DFT results

Calculations on a Zn atom (neighbours O at 1.93, 1.98, 2.06 and 2.13 Å; nearest metal Zn at 2.80 Å; 3.3 Å from the defect) at interstitial H (charge +1; as a hydroxyl; nearest metals In at 2.5 Å, Zn at 2.6 Å, Zn at 2.8 Å, Ga at 2.9 Å and Zn at 3.2 Å) in low-density a-InGaZnO₄ (ρ = 5.53 g/cm³) with HSE06 ΔSCF on r2SCAN geometries (remark: not checked against measurements; a learned potential made the glass; without the cell's charged background, about 0.2 eV higher per unit of positive charge) yield a core-level Zn 2p binding-energy shift (relative to its element's mean in the defect-free film) of 0.68 eV.